crystal & system & functional & remark & result \\
\hline
reaction Al(dmap)I* → Al(dmap)* + I* on Al/Cu-terminated θ-CuAl2(101) & dmap: 1-dimethylamino-2-propoxide & harmonic transition-state theory on RPBE//rev-vdW-DF2 & - & log10 of the rate constant of the forward reaction in s⁻¹ at 200 °C 9.1; log10 of the rate constant of the forward reaction in s⁻¹ at 300 °C 9.8; log10 of the rate constant of the forward reaction in s⁻¹ at 400 °C 10.2; log10 of the reverse rate coefficient in s⁻¹ per surface site at 300 °C, for unit coverages of the reacting species 9.1 \\
gas-phase dissociation YCl3(py)⁻ → YCl2(py) + Cl⁻ & py: pyridine & ωB97M-V//ωB97X-D3(BJ) & not checked against measurements & dissociation energy (T = 0 K) 3.08 eV \\
bilayer of ZrSSe (S-Zr-Se from the bottom) on ZrSe2 in AbC BaC stacking & anion positions in capital letters, lowest plane first, strained to remove the lattice mismatch & DFT (LDA) & not checked against measurements; rough, as the gap is nearly or fully closed & relative stacking energy (AbC AcB set to zero) -0.44 meV per unit cell; interlayer spacing d (between the facing atomic planes) 2.907 Å; electrostatic potential offset between vacuum plateaus (top minus bottom) -134.7 mV; interlayer shear frequency ωS in the rigid-layer model 13.1 1/cm; out-of-plane rigid-layer mode frequency 36.1 1/cm \\
β-Si3N4 & defect pair of Ti on the Si site and H at an interstitial site, N↑ − N↓ equivalent to 1 μB at q = 0 and 0 μB at q = -1, higher-lying local minimum at q = 0 & DFT-HSE06 & - & ΔQ in the one-dimensional configuration coordinate diagram (0/-1) 3.33 amu^½ Å; largest single-atom relaxation between charge states 0 and -1 1.16 Å \\
amorphous multicomponent oxide with In, Ga and Zn cations in a mole ratio of 4:1:1 & In atom (bonded to 6 O at 2.11 to 2.27 Å), defect-free, melt-quenched sample 5 & r²SCAN with semicore states & such values missed their lab check, which had only other elements; a learned potential made the glass; the sign means little, as η is near 1 & ¹¹⁵In NQCC (C_Q) 135 MHz \\
gas-phase silylation Co(Me-amd)2 + Si2H6 → Co(Me-amd)(SiH3) + SiH3N(C(CH3)(NCH3))(CH3) & Me-amd: N,N'-dimethylacetamidinate & ωB97X-D3(BJ) & - & activation entropy at 298 K and 1 bar from separated reactants, quartet path -187.4 J/(mol K); change in zero-point energy from the separated reactants to the quartet-path transition state 9.0 kJ/mol \\
amorphous InGaZnO4 quenched at 3 K/ps & O atom (bonded to 1 In, 1 Ga and 1 Zn at 1.83 to 2.15 Å) (the higher in coupling of 2 such), defect-free, melt-quenched sample 6 & LAK on r²SCAN geometries & such values missed their lab check; a learned potential made the glass & ¹⁷O C_Q 5.01 MHz \\
Al–N(CH3)2 bond scission in Al(N(CH3)2)2Cl* yielding Al(N(CH3)2)Cl* and N(CH3)2* on the Al/Ru-terminated RuAl(110) slab & - & r²SCAN+rVV10//rev-vdW-DF2 & the same calculation in rev-vdW-DF2 missed its lab check; the slab's lower magnetic state isn't used & activation energy from the adsorbed reactant 0.66 eV; TS energy vs. gas-phase reactant -2.67 eV \\
vacancy–substitutional complex V_Se–Al_W in a freestanding 2H-WSe2 sheet & - & r²SCAN+rVV10 & such values missed their lab check & (-/2-) level relative to the valence band maximum 2.00 eV; (-/2-) level's depth below the conduction band minimum -0.30 eV; (-1/-2) transition level referenced to vacuum -3.35 eV \\
MeOH adsorbed on AlN(0001), with OH on three in four of the top Al atoms and H2O on the rest & coverage 1.00 per nm², intact & RPBE-D3//r²SCAN+rVV10 & not checked against measurements; the slab has an unscreened polarization field; the surface is metastable, as it has a lower form & binding energy to the surface (negative if bound) -0.65 eV \\
gaseous BH3(NHMe2) & name: (dimethylamine)trihydridoboron & binary-encounter-Bethe (BEB) theory on G0W0 levels//ωB97X-D3(BJ) & not checked against measurements & total electron-impact ionization cross section at 100 eV 11.5 Å²; total electron-impact ionization cross section at 200 eV 8.98 Å²; total electron-impact ionization cross section at 500 eV 5.21 Å²; total electron-impact ionization cross section at 1000 eV 3.15 Å² \\
monoclinic ZrO2 & Ir on the Zr site, spin-polarized, total moment 1 μB at charge state 0 and 0 μB at charge state -1 & HISS & the host also self-traps holes; such values missed their lab check & PL FWHM (0 K, hole capture, initial charge -1) 0.55 eV \\